Calculated properties

| compound | case | method | remark | result |
|---|---|---|---|---|
| hexagonal gallium nitride | pair made of a Cd dopant on a Ga site and a Mg dopant on a Ga site, charge 0, spin 1, about Cs symmetry, nucleus: Ga with 4 N at 1.93 to 1.96 Å, 5.2 Å from the atom with the most spin | HSE06 hybrid DFT | - | ⁶⁹Ga quadrupole coupling constant 11.0 MHz; quadrupole asymmetry parameter 0.42; Voronoi spin population of the atom -0.004 electrons; Ns↑ − Ns↓ in the atom's PAW sphere -0.005 electrons; Np↑ − Np↓ in the atom's PAW sphere -0.007 electrons; integrated d spin density inside the atomic PAW sphere 0.009 electrons |
| 4-atom Fe cluster on hydroxylated monoclinic HfO2(-111), with 2.3 terminal OH and 2.3 bridging OH per nm² | - | r²SCAN+rVV10 | this method missed its lab check; reactions weren't searched for, so a lower one may exist | energy of a surface-bond-breaking form relative to the ground-state intact form -0.02 eV |
| the transition state of the gas-phase ligand exchange PtF6 + SiCl4 → PtClF5 + SiCl3F | triplet path, step 2 of 2 | ωB97X-D3(BJ) | - | separation of the silicon and fluorine atoms between which the reaction forms a bond 1.61 Å; bond order (Mayer) of the Si–F bond formed on going from reactants to products 0.99 |
| adsorbed Ir(acac)(CO)2 → adsorbed Ir(CO)2 + adsorbed acac on Ir(211) pre-covered by CH3 at 6.6 nm⁻² | 1.82 nm² cell, acac: acetylacetonate | harmonic transition-state theory on RPBE//rev-vdW-DF2 | may be too fast, as any rise to the separated fragments isn't counted | log10 of the reactive sticking coefficient at 300 °C, neglecting site blocking by the layer -28.4 |
| the third transition state in the aqueous cleavage of the Si-C bond of SiF3-C2H5 (a cluster model of a low-k film, as made or after a plasma) by HF2⁻ | 3 further explicit waters, etchant at 1 mol/L, associative path; at this point: Si-C breaks and H transfer | ωB97M-V/SMD//B3LYP-D4 | - | Si(central)–C(leaving) Wiberg index 0.40; IAO charge on the central Si atom 1.96 e; IAO charge on the leaving C -0.74 e |
| reaction SiH4* + F* → SiH3* + HF* on Si-terminated IrSi(011) (axes b < a < c) precovered with 5.1 F per nm² | lateral cell area: 1.57 nm² | rev-vdW-DF2 | not checked against measurements; an adsorbed state may be short-lived; it may split as it lands; the surface itself rearranges; the layer rearranges into a higher form than its reference, and a lower one may exist | reaction energy for separately adsorbed reactants and products -1.23 eV |
| Ca-doped GaAs (F-43m, 6.25% of Ga sites substituted, 1.4×10²¹ cm⁻³) | periodic dopants in the neutral charge state, lattice vectors of the r2SCAN-relaxed undoped host, spin-orbit effects omitted | LAK on r²SCAN geometries | the same calculation in HSE06 missed its lab check | optical band gap widening 0.527 eV |
| wurtzite aluminum nitride | pair made of a Hf dopant on an Al site and a Zn dopant on an Al site, charge -1, spin 1/2, about Cs symmetry, nucleus: N with 4 Al at 1.87 to 1.90 Å, 3.55 Å from the atom with the most spin | r²SCAN on HSE06 geometries | - | ¹⁴N NQCC 0.11 MHz; Voronoi spin population of the atom 0.048 electrons |